DFT results

crystal  space group  case  method  remark  distance between S and its closest neighboring atom at the core, charge +1 [Å]  net atomic charge of S at the dislocation core from Löwdin population analysis, charge state +1 [e]  distance r from the core center, most stable site, charge state +1 [Å]  excess Voronoi cell volume in the defect-free core at its preferred segregation site (charge state +1) [%]
InP  F-43m  S on P's site at the P core of the Lomer edge dislocation, Burgers vector 1/2⟨110⟩, line along ⟨110⟩, glide plane (001), core structure: 5/7 ring, one defect per 16.7 Å of line  DFT-r2SCAN  the crystal between the cell's cores is strongly sheared  2.53  -0.25  3.4  -10.0